BiNi2Y5 (I4/mcm, No. 140), (001) plane strained biaxially by +2.4% by DFT (PBEsol) => lattice parameter a 7.781 Å, unit-cell parameter c 12.94 Å, density 6.534 g/cm^3, mean nearest-neighbour distance 2.906 Å, min. Ni–1NN distance 2.827 Å, first-shell Ni bond distance (max.) 3.052 Å
ordered Sn0.1Si0.4Ge0.5 (I-4m2, No. 119) by r2SCAN+SOC => directionally averaged hole effective mass (harmonic mean) 0.115 m₀
ordered W0.25Mo0.75O3 (Pm, No. 6), ε_[100] = +1.5%, uniaxial by r2SCAN+SOC => directionally averaged hole effective mass (harmonic mean) 1.795 m₀
TiWO4 (Cmmm, No. 65) by DFT (PBE) => volume per atom 11.1 Å3/atom
NiCoMo2Si2 (R-3m, No. 166) by DFT-LDA => net magnetization 0.19 μ_B/atom
Co7Mo3Ti3 (R3m, No. 160) by r2SCAN+rVV10 => volume per atom 12.4 Å3/atom
Al2CuNi (P4/mmm, No. 123), ε_[001] = +2%, uniaxial by r2SCAN meta-GGA (remark: without LO-TO splitting) => highest phonon wavenumber at q = 0 (without LO–TO splitting) 347 1/cm
ordered Sn0.5Si0.5O2 (Cmmm, No. 65), +3% biaxial strain parallel to (001), zero out-of-plane strain by rigid-ion Morse (force field) => minimum optical phonon frequency ω_min at the Γ point (imaginary modes negative) -238.6 1/cm